crystal, symmetry, system, theory, remark, result
GaB2As2Sb, Imm2, -, PET-OMat-S (machine-learned potential), -, θD from elastic constants 372.7 K
lead tungstate, "I4_1/amd, no. 141", -, r2SCAN, -, θD from elastic constants 203.0 K
Ag2CdSiSe3Te, "Cm, no. 8", at 0.5 GPa, PBEsol, -, θD from elastic constants 181.0 K
BaSrCuAsO, "Cm, no. 8", -, SevenNet-0+D3(BJ) (machine-learned potential), -, θD from elastic constants 241.9 K
BeSnPAs, "Cc, no. 9", -, PBEsol, -, θD from elastic constants 379.9 K; reciprocal of the direction-averaged inverse hole effective mass 0.192 m₀
V10Cr, "C2/m, no. 12", -, PBEsol, -, θD from elastic constants 325.2 K
Y4AsP2Se, "P2/m, no. 10", -, PBEsol, -, θD from elastic constants 394.3 K
Ca2CdO3, P-3m1, -, r2SCAN, -, θD from elastic constants 511.5 K
Re3Pd5, "Cmmm, no. 65", -, MACE-MPA-0 (machine-learned potential), -, θD from elastic constants 358.0 K
HfZrIrCo, "F-43m, no. 216", -, r2SCAN, not the ground state, θD from elastic constants 312.4 K
MoIrCo, "P2_1/m, no. 11", -, PBEsol, -, θD from elastic constants 454.7 K
GaAl4BAs6, "P3m1, no. 156", -, r2SCAN, -, θD from elastic constants 404.4 K
ordered KBr0.5I0.5, "P4/mmm, no. 123", -, LDA, -, θD from elastic constants 159.0 K
MoPt3, Pmmn, -, PBEsol, -, θD from elastic constants 329.6 K
HfV2N2, "Immm, no. 71", -, PBEsol, -, θD from elastic constants 565.0 K
ZrPt3, "I4/mmm, no. 139", -, r2SCAN, -, θD from elastic constants 316.9 K
Pt10InPb, "Pmmm, no. 47", -, PBEsol, -, θD from elastic constants 216.3 K
Ga4Al2P3As3, Pm, -, PET-OMat-S (machine-learned potential), -, θD from elastic constants 382.4 K
V6MoFe, "Cmmm, no. 65", -, MACE-MPA-0 (machine-learned potential), -, θD from elastic constants 433.7 K
Zr2GaB, "R-3m, no. 166", -, HSE06, -, θD from elastic constants 387.7 K
TiS, P-6m2, -, r2SCAN, -, θD from elastic constants 657.4 K
MoRh2, "I4/mmm, no. 139", -, r2SCAN, -, θD from elastic constants 459.8 K
Cr2Ta2C3, "C2/m, no. 12", -, PBEsol, -, θD from elastic constants 589.8 K
Ta2Nb3Hg, Cmmm, -, PBEsol, -, θD from elastic constants 283.4 K
CaTiF5, "C2/c, no. 15", -, PBEsol, -, θD from elastic constants 435.7 K
ordered Cs2Mg0.5Cd0.5Sn, "C2/m, no. 12", -, PBEsol, -, θD from elastic constants 106.2 K
ordered LaCdSi0.25Ge0.75, "C2, no. 5", -, r2SCAN, -, θD from elastic constants 274.2 K
SbNO, "Cc, no. 9", -, HSE06, -, θD from elastic constants 215.6 K
Ga6InN2As5, Cm, -, PET-OMat-S (machine-learned potential), -, θD from elastic constants 322.2 K
CuAg4, "Immm, no. 71", -, PBEsol, -, θD from elastic constants 226.8 K
MnRu4Si3, I4/mmm, -, MACE-MPA-0 (machine-learned potential), -, θD from elastic constants 551.2 K
ordered In0.2Sc0.8N, "I4/m, no. 87", -, r2SCAN, -, θD from elastic constants 768.5 K